Compound  Space group  Method  Result
cubic V-Fe-Ir-Al compound VFeIrAl  F-43m  r²SCAN  maximum local spin magnetic moment μ_spin within a sphere 2.21 μ_B
rhombohedral Ba-La-Ag-In compound BaLa2Ag2In2  R-3m  r²SCAN  ΔH_f -0.41 eV atom⁻¹